Cu$_{2}$O$_{5}$Zr in #2 by r²SCAN → magnetic moment per atom 0.00 μB per atom
Ag$_{3}$O$_{3}$Sc in #194 by r²SCAN → magnetic moment per atom 0.00 μB per atom